DFT results

Compound & Symmetry & Case & Functional & Remark & Result & lab value \\
\hline
Ta2N & P63/mmc, No. 194 & at the lattice parameters of Re2N & r2SCAN+rVV10 & - & DOS within ~0.2 eV of EF 0.403 states/eV per atom & - \\
TiNb2Al2 & P4/mbm, No. 127 & - & SCAN & - & DOS within ~0.2 eV of EF 0.757 states/eV per atom & - \\
HfTiZn4 & Pmmm & - & DFT-PBEsol & - & DOS within ~0.2 eV of EF 0.818 states/eV per atom; Voigt–Reuss–Hill shear modulus 71.48 GPa; E_Hill 178.6 GPa; direction-averaged ωp 4.194 eV; (ρλ)_avg over directions 10.43 10⁻¹⁶ Ω m²; Poisson's ratio (Voigt–Reuss–Hill average) 0.249 & - \\
gamma TiAl & - & - & DFT-HSE06 & - & DOS within ~0.2 eV of EF 0.495 states/eV per atom; mean Fermi velocity ⟨vF⟩ 6.417 10⁵ m/s & - \\
tetrataenite (NiFe) & - & +1% isotropic strain within the (110) plane & vdW-DF2 & - & DOS within ~0.2 eV of EF 0.703 states/eV per atom; mean Fermi velocity ⟨vF⟩ 4.183 10⁵ m/s; spin polarization near the Fermi level -49.37 %; largest on-site spin moment 2.656 μ_B; elastic strain energy 1.181 meV per atom; mean in-plane stress σ∥ (positive = tensile) 1.553 GPa & unstrained Fe0.5Ni0.5 (alloy, Fm-3m): ordered moment 2.6 μB (for Fe, neutron diffraction and magnetometry) \\
ScPtPdIn & F-43m & - & mBEEF & - & DOS within ~0.2 eV of EF 0.440 states/eV per atom; mean Fermi velocity ⟨vF⟩ 7.205 10⁵ m/s & - \\
FeCoSi2 & P4/mmm, No. 123 & - & BLYP & - & DOS within ~0.2 eV of EF 0.499 states/eV per atom; mean Fermi velocity ⟨vF⟩ 3.033 10⁵ m/s; spin polarization near the Fermi level 58.59 %; largest on-site spin moment 0.573 μ_B & - \\
PdGe2TeS4Se & P1, No. 1 & at the lattice parameters of PdPt2TeS4Se & rVV10 & - & DOS within ~0.2 eV of EF 0.279 states/eV per atom & - \\
BaCaAuGa & R3m, No. 160 & at the lattice parameters of BaCaIrGa & r2SCAN+SOC & - & DOS within ~0.2 eV of EF 0.803 states/eV per atom & - \\
Sr2AgZn & Amm2, No. 38 & - & BEEF-vdW & - & DOS within ~0.2 eV of EF 0.693 states/eV per atom; mean Fermi velocity ⟨vF⟩ 4.374 10⁵ m/s & - \\
SrMgAg2Zn2 & P-3m1 & - & OFR2 & - & DOS within ~0.2 eV of EF 0.419 states/eV per atom & - \\
Sc2MoAl2Ga & C2/m, No. 12 & +3.6% shear deformation between [010] and [100] & DFT-PBEsol & - & DOS within ~0.2 eV of EF 0.772 states/eV per atom; elastic strain energy 5.924 meV per atom; σ_shear 3.019 GPa & - \\
Ti2PtPd3 & Pmm2 & - & DFT-r2SCAN & doubtful: it relaxed to a cell whose proportions differ from the given one's by over 8% & DOS within ~0.2 eV of EF 0.510 states/eV per atom & - \\
ordered Rb0.5K0.5Se3 & C2/m, No. 12 & - & DFT-PBEsol & - & DOS within ~0.2 eV of EF 0.801 states/eV per atom & - \\
LaNi3Ag2 & Cmmm & - & SG4 & - & DOS within ~0.2 eV of EF 0.635 states/eV per atom & - \\
NiSnSb & F-43m, No. 216 & - & DFT-HSE06 & - & DOS within ~0.2 eV of EF 0.494 states/eV per atom; mean Fermi velocity ⟨vF⟩ 8.465 10⁵ m/s & - \\